{"compound": "polar Pca2₁ ZrO2 containing Al on 6.25% of cation sites together with compensating O-site vacancies on 1.56% of O sites", "system": "Zr30Al2O63 SQS supercell, one configuration, matched to the polar phase's (001) plane at +2% biaxial strain, own lowest-energy orientation", "method": "HSE06 on r²SCAN+rVV10 geometries", "remark": "not checked against measurements; the polar phase is strongly distorted", "highest filled level relative to the polar Pca21 film's (aligned at the anions) [eV]": -0.01, "lowest empty level relative to the polar Pca21 film's (aligned at the anions) [eV]": 0.03}
{"compound": "polar orthorhombic (Pca21) HfO2 with Ti on 6.25% of the cation sites", "system": "(111) film at -1% biaxial strain, one quasi-random Hf30Ti2O64 cell, single domain, axis 1 the long one and 3 along the polarization as counted from fluorite", "method": "r²SCAN+rVV10", "remark": "not checked against measurements", "elastic constant C44 [GPa]": 98, "elastic constant C55 [GPa]": 102, "elastic constant C66 [GPa]": 145}